compound, space group, case, theory, remark, result
gaseous SrCp, -, name: (cyclopentadienyl)strontium, binary-encounter-Bethe (BEB) theory on Hartree-Fock orbitals with an ωB97M-V threshold, this method missed its lab check, maximum of the total ionization cross section σ_ion(E) for electron collisions 16.4 Å²
alpha-cristobalite SiO2 (101) surface carrying 4.9 × 10¹⁴ single silanols/cm², -, "gain peak (mostly the O-H stretch of OH bonded to Hf and Si) in the infrared difference spectrum (after less before, reacting groups only, field normal to the surface, 20 cm-1 line width) of the step O-HfCl3* + MeNH2 → O-HfCl2(NHMe)* + HCl (earlier: HfCl4 binds at O-H and loses Cl as HCl), 1.6 nm² surface cell", r2SCAN+rVV10, such values missed their lab check in r2SCAN+rVV10; the product may have lower forms, harmonic normal-mode frequency 3669 cm⁻¹
hydroxylated (-111) face of monoclinic-phase HfO2 bearing 2.3 terminal and 2.3 bridging OH groups per square nanometer, -, "O atom (bonded to C) of intact adsorbed Co(CO)3(NO), adsorbed at an areal density of 0.76/nm²", PBEsol ΔSCF on r2SCAN+rVV10 geometries, not checked against measurements; a bond of the surface opens, O 1s binding energy shift relative to O bonded to C in gas-phase Co(CO)3(NO) -1.82 eV
cubic CoSi (cobalt silicide), "P213, #198", "free-standing (110) nanofilm (thickness 1.86 nm), T = 300 K, J ∥ [001], thickness 36 atomic layers, Si outermost on both faces, cuts 0.58 Å above the Co/Si layer beneath, resolved by atomic-sphere projection weights", DFT-r2SCAN, "magnetic here, unlike the bulk, perhaps spuriously; functionals differ widely on its moments", "ballistic conductance projected onto layer 13 from the top (Si), normalised to the total 0.2 %; fraction of the ballistic conductance carried by layer 14 from the top (Co/Si) 3.7 %; ballistic conductance projected onto layer 15 from the top (Co), normalised to the total 2.4 %; ballistic conductance projected onto layer 16 from the top (Co), normalised to the total 2.3 %; fraction of the ballistic conductance carried by layer 17 from the top (Co/Si) 3.1 %; ballistic conductance projected onto layer 18 from the top (Si), normalised to the total 0.1 %"